Simulation summary

1. KNaReCl6 (P-31c): HSE06 calculated minimum vertical gap between the valence and conduction bands 3.17 eV